r²SCAN on HSE06 geometries predicts that the As_N–Sc_Ga pair in gallium(III) nitride (charge +2, spin 1, about Cs symmetry, nucleus: Ga with 4 N at 1.95 to 1.96 Å, 3.51 Å from the atom with the most spin) has a quadrupole coupling eQVzz/h of ⁶⁹Ga of -2.12 MHz and a net spin on the atom (in its Voronoi cell) of 0.000 electrons.
DD-PBE0 on HSE06 geometries predicts that the Al_Ga–Mg_Ga pair in beta-gallia (charge +1, spin 1, on the Ga site with 6 O at a mean 2.00 Å and the Ga site with 6 O at a mean 2.00 Å, about C1 symmetry, nucleus: Ga with 4 O at 1.81 to 1.92 Å, 1.92 Å from the atom with the most spin) has a quadrupole coupling eQVzz/h of ⁶⁹Ga of 34.1 MHz and a net spin on the atom (in its Voronoi cell) of -0.005 electrons.